Calculated properties

BiCa2Sb2 [P4/mbm, #127] by r2SCAN+rVV10 → calculated band gap with SOC 0.00 eV
MnK2Br2F2 [I4/mmm, #139] by r2SCAN+U shifted to the HSE06 gap → ordinary refractive index at 589 nm 1.65, nc(589 nm) 1.72
InSnMoO6 [P42nm] by r2SCAN+U → 5p orbital population per Sn atom (occupied states) 0.8, barycentre of the filled part of the Sn 5p band referenced to the valence band edge Ev -4.50 eV, 4d orbital population per Mo atom (occupied states) 3.4, barycentre of the filled part of the Mo 4d band referenced to the valence band edge Ev -3.93 eV, 2p orbital population per O atom (occupied states) 4.9, barycentre of the filled part of the O 2p band referenced to the valence band edge Ev -2.94 eV
CoZrHf2 [Pnma, #62] by DFT (r2SCAN) → mean Bader effective charge QB of Hf 0.62 e, mean Bader effective charge QB of Zr 0.95 e, mean Bader effective charge QB of Co -2.18 e
PaPtRbS3 [Cmcm, #63] by r2SCAN+rVV10 → first-neighbor distance r(Pt–S) 2.41 Å, first-neighbor distance r(Pa–S) 2.69 Å, first-neighbor distance r(Rb–S) 3.29 Å
Pd4Ca3Si2 [C2/m, #12] by DFT (r2SCAN) → DOS at EF 0.38 per eV per atom
NaNiUSe3 [Cmcm] by hybrid DFT (HSE06) → calculated minimum direct band gap 1.34 eV
La2Ir4GaSb3 [P-4m2] by DFT (r2SCAN) → incompressibility 147 GPa